Simulation summary

B3LYP-D4/C-PCM with 12 explicit outer waters run on [Zn(CH3O3S)(H2O)5]⁺(aq), octahedral, singlet, ligand bound by 1 sulfuryl O; ligand, in any protonation state: methanesulfonate finished: mean bond length from Zn to the ligand's sulfuryl O = 2.167 Å, Zn–water bond distance (avg.) = 2.131 Å, no. of H-bonds donated to outer H₂O = 8, no. of H-bonds accepted from outer H₂O = 6